Pb6TeSe2S3 in C2/m by LDA (remark: doubtful: it includes the strain energy of another functional's geometry) -> energy of mixing from Pb2TeS and Pb2SeS in the R-3m structure 7.279 meV/atom